Calculated properties

Q: What does LAK + defect scattering theory give for Pd_Ru in RuAl (Pm-3m, No. 221) (remark: not checked against measurements)?
A: The residual resistivity in the dilute limit is 2.16 μΩ cm per at.%.

Q: What does r2SCAN meta-GGA give for an O atom (bonded to 2 In and 2 Zn at 2.09 to 2.16 Å) in In-Ga-Zn oxide (amorphous, 4:2:3 metal atomic ratio) (quenched sample no. 3, free of defects) (remark: such values missed their lab check; a learned potential made the glass; the sign means little, as η is near 1)?
A: The quadrupole coupling C_Q of ¹⁷O is 1.85 MHz and the field-gradient asymmetry η is 1.

Task: estimate the transition-state theory on optB88-vdW//r²SCAN+rVV10 result for the reaction MoCl5 → MoCl4* + Cl* at a full inhibitor layer of (dimethylamino)trimethylsilane (bound by SiMe3(NMe2) → SiC5H14N* + ½ H2; 2.0 per nm²) on bare Co(0001) (1.47 nm² cell, gas at 10 Pa) (remark: not checked against measurements; an unconfirmed saddle; the inhibitors move aside, over an unknown barrier; the product can fall back, so it assumes a further step that takes 1 s; with estimated vibrations).
Answer: log10 of the net rate per site in s⁻¹, ignoring competing reactions (250 °C) -2.2, log10 of the net rate per site in s⁻¹, ignoring competing reactions (400 °C) -1.7 and log10 of the net rate per site in s⁻¹, ignoring competing reactions (550 °C) -1.4

Q: What does r²SCAN+rVV10 give for the reaction MoO2Cl2 → MoOCl2* + O* at a full inhibitor layer of butanal (bound by butanal → C4H7O* + ½ H2; 5.9 per nm²), less one molecule per cell, on bare (110) face of molybdenum (1.54 nm² of surface per supercell) (remark: the inhibitors move aside, over an unknown barrier)?
A: The reacting Mo-O distance at the transition state (shorter of two) is 2.87 Å and the reacting Mo-O distance at the transition state (longer of two) is 3.40 Å.

Task: estimate the harmonic transition-state theory on rev-vdW-DF2 result for cyclo[CCCH2CH2CCCH2CH]* → CCH2CH2CCCH2CHC* on Ru(0001) (remark: this method missed its lab check on barriers).
Answer: log10 of the forward rate constant in s⁻¹ (200 °C) 8.4, log10 of the forward rate constant in s⁻¹ (300 °C) 9.2, log10 of the forward rate constant in s⁻¹ (400 °C) 9.7 and log10 of the backward rate constant in s⁻¹ (300 °C) 0.6

Task: estimate the r²SCAN ΔSCF result for an In atom (with a share of the trapped electrons; neighbours O at 2.05, 2.09, 2.15 and 2.23 Å; nearest metal In at 2.91 Å; 2.16 Å from the defect) at an O vacancy holding one H (charge -1; as H on metal; the missing O was bonded to 3 In and 1 Ga; nearest metals In at 1.7 Å, Ga at 2.2 Å, In at 2.2 Å, Ga at 2.5 Å and Ga at 3.5 Å) in amorphous In-Ga oxide (In:Ga = 2:1) (remark: not checked against measurements; a learned potential made the glass; metals trap two of the electrons, and in HSE06 such forms are almost never as stable as charge +1; without the cell's charged background, about 0.2 eV higher per unit of positive charge).
Answer: core-level In 3d binding-energy shift (relative to its element's mean in the defect-free film) -0.42 eV

Q: What does r²SCAN on r²SCAN+rVV10 geometries give for reacted PCl3 (split into ClP (on Ir) and 2 × Cl (on Ir)) on adsorbate-free Ir (111) facet (adsorption density 0.98 nm⁻²) (remark: other products may be lower)?
A: The work function with the adsorbate is 5.15 eV.

Q: What does LAK on r²SCAN geometries give for an O atom (bonded to 2 Ga and 1 Zn at 1.82 to 2.00 Å) (the lower in coupling of 2 such) in amorphous In-Ga-Zn oxide (In:Ga:Zn = 1:3:2) (defect-free, quenched sample 1) (remark: such values missed their lab check; a learned potential made the glass)?
A: The quadrupole coupling C_Q of ¹⁷O is 4.07 MHz.

Q: What does vdW-DF2 give for BuSH adsorbed on bare W(110) (coverage 0.88 per nm², reacted: split into C4H9S (on W) and H (on W), 1 S-H bond opened) (remark: the same calculation in r2SCAN+rVV10 missed its lab check; other products may be lower)?
A: The reactive adsorption energy from the gas (negative if exothermic) is -2.49 eV.

Task: estimate the rev-vdW-DF2 result for the surface reaction HN(CH3)2* → N(CH3)2* + H* on the Si-terminated PtSi(011) surface (axes b < a < c) (remark: this method missed its lab check).
Answer: activation barrier from the adsorbed reactant 0.91 eV and energy of the transition state relative to the gas-phase reactant -0.76 eV

Task: estimate the harmonic transition-state theory on RPBE//rev-vdW-DF2 result for Rh(C2H4)Cl2* → RhCl2* + C2H4* on Rh(111).
Answer: log10 of the forward rate constant in s⁻¹ (200 °C) 6.5, log10 of the forward rate constant in s⁻¹ (300 °C) 7.5, log10 of the forward rate constant in s⁻¹ (400 °C) 8.3 and log10 of the backward rate constant in s⁻¹ (300 °C, per site at unit coverages) 8.4

Q: What does DFT (PBEsol) give for the anatase polymorph of TiO2 with 1 O-site vacancy and substitution of 2 Ti by Al per 8 formula units (SG P-1, 1 SQS cell, unstressed, ideal-anatase axes a ≤ b) (remark: the same calculation in PBEsol on the r2SCAN+rVV10 structure missed its lab check; the anatase cell is partly reconstructed)?
A: The optical permittivity along a is 5.44, the optical permittivity along b is 5.44 and the optical permittivity along c is 5.52.